First-principles data

With transition-state theory on r2SCAN+rVV10, we obtain for the reaction AlMe2(OiPr) → AlMe(OiPr)* + Me* (AlMe2(OiPr) = isopropoxodimethylaluminium) at a full inhibitor layer of acetylacetone (enol) (bound by Hacac → C5H7O2* + ½ H2; 2.7 per nm²) on clean (110) facet of W (supercell area 1.48 nm², p_gas = 10 Pa) (remark: not checked against measurements; from a constrained structure, not a true saddle; with estimated vibrations) a log₁₀ of the Arrhenius prefactor for the surface reaction starting from the adsorbed state, in s⁻¹, at 250 °C of 10.7 and a log10 of the surface reaction rate constant relative to the adsorbed state, k in s⁻¹, T = 250 °C of 2.7.
Calculations on the reaction Ru(tmm)(CO)3 → Ru(tmm)(CO)2* + CO (Ru(tmm)(CO)3 = tricarbonyl(trimethylenemethane)ruthenium) at a full inhibitor layer of HCOOH (bound by HCOOH + OH* → CHO2* + H2O; 4.1 per nm²), less one molecule per cell, on amorphous SiO2 film surface with an areal OH density of 4.1/nm² (supercell area 1.45 nm², p_gas = 10 Pa) with transition-state theory on r2SCAN+rVV10 (remark: not checked against measurements; one patch of a glass that a learned potential made; the slab has a lower form; with estimated vibrations) yield a log₁₀ of the Arrhenius prefactor for the surface reaction starting from the adsorbed state, in s⁻¹, at 250 °C of 11.9 and a log10 of the surface reaction rate constant relative to the adsorbed state, k in s⁻¹, T = 250 °C of -6.0.
Calculations on the reaction Ru(dmbd)(CO)3 → Ru(CO)3* + dmbd* (Ru(dmbd)(CO)3 = tricarbonyl(2,3-dimethylbutadiene)ruthenium) at a full inhibitor layer of aniline (bound by aniline → C6H6N* + ½ H2; 4.5 per nm²) on bare TiN(100) (1.78 nm² cell, gas at 10 Pa) with transition-state theory on r2SCAN+rVV10 (remark: not checked against measurements; from a constrained structure, not a true saddle; its electronic state is in doubt; the inhibitors move aside, over an unknown barrier; with estimated vibrations) yield a log₁₀ of the Arrhenius prefactor for the surface reaction starting from the adsorbed state, in s⁻¹, at 250 °C of 11.1 and a log10 of the surface reaction rate constant relative to the adsorbed state, k in s⁻¹, T = 250 °C of -45.3.
Calculations on the reaction Ta(NMe2)5 → Ta(NMe2)4* + NMe2* (Ta(NMe2)5 = pentakis(dimethylamido)tantalum) on clean (110) facet of Mo (supercell area 1.12 nm², p_gas = 10 Pa) with transition-state theory on r2SCAN+rVV10 (remark: this method missed its lab check on sticking probabilities; the adsorbed molecule has a nearly broken bond; the saddle covers only part of the step; with estimated vibrations) yield a log₁₀ of the Arrhenius prefactor for the surface reaction starting from the adsorbed state, in s⁻¹, at 250 °C of 13.3 and a log10 of the surface reaction rate constant relative to the adsorbed state, k in s⁻¹, T = 250 °C of 1.1.
Calculations on the reaction AlEt3 → AlEt2* + Et* (AlEt3 = triethylaluminium) on clean (111) facet of Cu (supercell area 0.88 nm², p_gas = 10 Pa) with transition-state theory on r2SCAN+rVV10 (remark: this method missed its lab check on sticking probabilities; crowded by its periodic images) yield a log₁₀ of the Arrhenius prefactor for the surface reaction starting from the adsorbed state, in s⁻¹, at 250 °C of 12.5 and a log10 of the surface reaction rate constant relative to the adsorbed state, k in s⁻¹, T = 250 °C of 11.2.
With transition-state theory on r2SCAN+rVV10, we obtain for the reaction O-H* + HfCp(NMe2)3 → O-Hf(NMe2)3* + CpH (HfCp(NMe2)3 = (cyclopentadienyl)tris(dimethylamido)hafnium) on β-phase Si3N4(0001) covered by 6.0 OH and 6.0 NH per nm² (supercell area 1.50 nm², p_gas = 10 Pa) (remark: this method missed its lab check on sticking probabilities; an approximate top, which may be no true saddle; the slab has a lower form; with estimated vibrations) a log₁₀ of the Arrhenius prefactor for the surface reaction starting from the adsorbed state, in s⁻¹, at 250 °C of 11.0 and a log10 of the surface reaction rate constant relative to the adsorbed state, k in s⁻¹, T = 250 °C of 1.7.
With transition-state theory on r2SCAN+rVV10, we obtain for the reaction O-[C3H9Si]* + Hf(MeCp)2Me(OMe) → O-Hf(MeCp)2(OMe)* + [C3H9Si]Me (Hf(MeCp)2Me(OMe) = methoxo(methyl)bis(methylcyclopentadienyl)hafnium) at a full inhibitor layer of (dimethylamino)trimethylsilane (bound by SiMe3(NMe2) + H* → SiC3H9* + C2H7N; 2.5 per nm²), less one molecule per cell, on amorphous HfO2 film surface with an areal OH density of 6.7/nm² (supercell area 1.19 nm², p_gas = 10 Pa) (remark: not checked against measurements; an unconfirmed saddle; one patch of a glass that a learned potential made; with estimated vibrations) a log₁₀ of the Arrhenius prefactor for the surface reaction starting from the adsorbed state, in s⁻¹, at 250 °C of 9.5 and a log10 of the surface reaction rate constant relative to the adsorbed state, k in s⁻¹, T = 250 °C of -19.4.
Calculations on the reaction [C5H14NSi]* + Ti(NMe2)4 → NMe2* + [C5H14NSi]Ti(NMe2)3* (Ti(NMe2)4 = tetrakis(dimethylamido)titanium) at a full inhibitor layer of (dimethylamino)trimethylsilane (bound by SiMe3(NMe2) → SiC5H14N* + ½ H2; 1.9 per nm²) on clean (0001) facet of Ru (supercell area 1.57 nm², p_gas = 10 Pa) with transition-state theory on r2SCAN+rVV10 (remark: not checked against measurements; from a constrained structure, not a true saddle; with estimated vibrations) yield a log₁₀ of the Arrhenius prefactor for the surface reaction starting from the adsorbed state, in s⁻¹, at 250 °C of 8.1 and a log10 of the surface reaction rate constant relative to the adsorbed state, k in s⁻¹, T = 250 °C of -13.6.
Calculations on the reaction O-H* + HfCl4 → O-HfCl3* + HCl at a full inhibitor layer of butanal (bound by butanal + H* → C4H9O*; 3.0 per nm²) on hydroxylated m-ZrO2(-111) surface (4.5 bridging OH/nm²) (supercell area 1.33 nm², p_gas = 10 Pa) with transition-state theory on r2SCAN+rVV10 (remark: not checked against measurements; a lower path may exist; from a constrained structure, not a true saddle; the top may be a constrained point on the way into the layer; with estimated vibrations) yield a log₁₀ of the Arrhenius prefactor for the surface reaction starting from the adsorbed state, in s⁻¹, at 250 °C of 13.5 and a log10 of the surface reaction rate constant relative to the adsorbed state, k in s⁻¹, T = 250 °C of 0.0.
With transition-state theory on r2SCAN+rVV10, we obtain for the reaction [C4H10Si]H* + MoCl5 → [C4H10Si]MoCl4* + HCl at a full inhibitor layer of butylsilane (bound by SiH3(nBu) + H* → SiC4H11* + H2; 2.7 per nm²), less one molecule per cell, on amorphous Al2O3 with 7.2 OH per nm² (1.11 nm² cell, gas at 10 Pa) (remark: not checked against measurements; one patch of a glass that a learned potential made; the slab has a lower form; with estimated vibrations) a log₁₀ of the Arrhenius prefactor for the surface reaction starting from the adsorbed state, in s⁻¹, at 400 °C of 13.9 and a log10 of the surface reaction rate constant relative to the adsorbed state, k in s⁻¹, T = 400 °C of 5.5.
With transition-state theory on r2SCAN+rVV10, we obtain for the reaction Si-H* + HfCp2Me2 → Si-Me* + HfH(C5H5)2Me (HfCp2Me2 = bis(cyclopentadienyl)dimethylhafnium) on 2×1-reconstructed Si(100) with both atoms of each dimer terminated by one H apiece (supercell area 1.18 nm², p_gas = 10 Pa) (remark: this method missed its lab check on sticking probabilities; with estimated vibrations) a log₁₀ of the Arrhenius prefactor for the surface reaction starting from the adsorbed state, in s⁻¹, at 250 °C of 10.8 and a log10 of the surface reaction rate constant relative to the adsorbed state, k in s⁻¹, T = 250 °C of -0.2.